When a neutral Cu vacancy (site 3 of 3) in Cu3Zn in C2/m (32-atom cell, Zn-rich) is calculated with HSE06 (remark: doubtful: it includes the strain energy of another functional's geometry), the formation energy E_f is 0.75 eV. When V_As× (site 2 of 2) in Ga6AlP5As2 in Cm (relative to the pure elements, supercell of 42 atoms) is calculated with r2SCAN+D3(BJ)-ATM, the formation energy E_f is 3.83 eV.